Calculated properties

- Fe3O4F in Cc: r2SCAN+U volume 11 Å³/atom
- KSbAs2O8 in P-3: r2SCAN meta-GGA volume 15 Å³/atom